Calculated properties

According to r2SCAN, a He interstitial defect in Bi2Al2Ru6Ti6K [P-4m2] has a relaxation volume Ω_rel of an interstitial helium atom of 12.9 Å³ and a change in the cell's net magnetic moment due to a single helium interstitial of 0.00 Bohr magnetons.